{"compound": "Ag₂LiScCl₆", "space_group": "#225", "system": "under an applied pressure of 1.5 GPa", "method": "DFT (r2SCAN)", "hole effective mass (harmonic mean over directions) [m_0]": 1.298}
{"compound": "LiNbO₃", "space_group": "#12", "system": "uniaxially strained by +1.6% along [010]", "method": "LAK", "hole effective mass (harmonic mean over directions) [m_0]": 1.473}
{"compound": "WMo3Te8", "space_group": "Pmm2", "system": "+1.6% biaxial strain in the (010) plane", "method": "rev-vdW-DF2", "hole effective mass (harmonic mean over directions) [m_0]": 1.308, "half-trace of the in-plane stress tensor (compression negative) [GPa]": 2.288}
{"compound": "cubic perovskite YAlO₃", "method": "LAK", "hole effective mass (harmonic mean over directions) [m_0]": 0.764}
{"compound": "GePS3", "space_group": "Pc", "method": "rVV10", "remark": "doubtful", "hole effective mass (harmonic mean over directions) [m_0]": 1.555}
{"compound": "ordered AlP₀.₂₅As₀.₇₅", "space_group": "#8", "system": "fixed Ga₄PAs₃ cell", "method": "DFT (r2SCAN)", "hole effective mass (harmonic mean over directions) [m_0]": 0.291}
{"compound": "ordered Al₁.₅Ga₀.₅Se₃", "space_group": "#146", "method": "DFT-LDA", "remark": "doubtful: the gap is so narrow that the bands may be inverted", "hole effective mass (harmonic mean over directions) [m_0]": 0.485}
{"compound": "MgZn₂S₃", "space_group": "#156", "method": "TASK", "hole effective mass (harmonic mean over directions) [m_0]": 0.554}
{"compound": "LiAg₃O₂", "space_group": "#166", "method": "r2SCAN+D3(BJ)-ATM", "hole effective mass (harmonic mean over directions) [m_0]": 0.583}
{"compound": "smithsonite (ZnCO₃)", "method": "DFT (PBE)", "hole effective mass (harmonic mean over directions) [m_0]": 1.675}
{"compound": "Ba2BiNbO6", "space_group": "Pmm2", "method": "DFT (r2SCAN)", "remark": "doubtful", "hole effective mass (harmonic mean over directions) [m_0]": 1.005}
{"compound": "In4GaP4As", "space_group": "Cm", "system": "+2% biaxial strain in the (001) plane", "method": "DFT (PBEsol)", "hole effective mass (harmonic mean over directions) [m_0]": 0.082, "E(ε) − E(0) [meV atom⁻¹]": 5.866, "half-trace of the in-plane stress tensor (compression negative) [GPa]": 1.888}
{"compound": "ZnAl2O4 spinel", "space_group": "Fd-3m", "system": "+2.4% biaxial strain in the (001) plane, other dimensions held", "method": "DFT (r2SCAN)", "remark": "doubtful", "hole effective mass (harmonic mean over directions) [m_0]": 0.929}
{"compound": "ScAlO₃", "space_group": "#8", "method": "DFT (PBEsol)", "remark": "doubtful", "hole effective mass (harmonic mean over directions) [m_0]": 3.211}
{"compound": "SrCdAsF", "space_group": "P4/nmm", "method": "DFT (PBEsol)", "remark": "doubtful", "hole effective mass (harmonic mean over directions) [m_0]": 0.297}
{"compound": "HfZrTiSiO₈", "space_group": "#3", "system": "ε_biax = +2% in the (100) plane", "method": "DFT (r2SCAN)", "remark": "doubtful", "hole effective mass (harmonic mean over directions) [m_0]": 2.861}